pilsenite (Bi4Te3) in R-3m, (11-20) surface plane, 11.1 Å slab
functional: MACE-MPA-0 (machine-learned potential)
surface energy γ: 0.4 J/m^2